- amorphous InGaZnO4, O atom (bonded to 2 Ga and 1 Zn; 2.68 Å from the defect) at interstitial H (charge -1; as a hydroxyl; nearest metals Ga at 2.3 Å, Ga at 2.4 Å, Ga at 2.7 Å, Zn at 2.7 Å and Zn at 2.7 Å): LAK on r2SCAN geometries (remark: such values missed their lab check; a learned potential made the glass; the structure isn't a minimum in HSE06; it may ionize in a larger cell; metals trap two of the electrons, and in HSE06 such forms are almost never as stable as charge +1; includes a lasting rearrangement of the glass) quadrupole coupling C_Q of ¹⁷O 4.39 MHz